First-principles data

Formula	Theory	Energy from the start [eV]
Si: the Si(001) surface with 1 Cl, 2 F and 1 H added, structure 5ad541	PBEsol	-1.77